Calculations on Tl₂Sn₂S₅ (space group C2/c) with r²SCAN+rVV10 yield a density of 5.72 g/cm³, an energy above competing phases of 9 meV/atom and a cohesive energy of 3.49 eV/atom. Measurements on it find a density of 5.73 g/cm³ (monoclinic, calculated from lattice parameters, X-ray).
With the RPA on formation and cohesion (on r²SCAN's orbitals), we obtain for Sc3Ge2S (space group Immm) a cohesive energy by the RPA of 4.88 eV per atom and a formation energy by the RPA of -1.16 eV per atom.
Calculations on Ba₂CeMnO₅ (space group Pnma) with r²SCAN+U yield a formation energy of -3.02 eV/atom.
With r2SCAN meta-GGA, we obtain for PtSnTe (space group P2₁3) a net magnetic moment of 0.00 μB/atom.
Calculations on the (101̄) surface of YIn₃N₄ (space group Cm) with r2SCAN meta-GGA yield a surface energy of 1.38 J/m2.
With r²SCAN+DMFT at 600 K with a fixed double counting, paramagnetic, we obtain for MgTi2Ir3 (space group P4/mmm) a paramagnet's gap by DMFT of 0.0 eV, a mass enhancement by DMFT of 1.10, an electronic heat capacity coefficient γ by DMFT, per formula unit of 7.1 mJ/(mol K²), a largest instantaneous local moment along one axis by DMFT of 1.53 μB and a paramagnet's largest lasting local moment along one axis by DMFT of 0.10 μB.
Calculations on the (321) surface of Sc₄Pd₇Ge₆ (space group Im3̄m) with r2SCAN meta-GGA yield a surface energy of 1.44 J/m2.
With r2SCAN meta-GGA, we obtain for Ti₅CuBi₃ (space group P6₃/mcm) a shear modulus of 63 GPa and a Young's modulus of 158 GPa.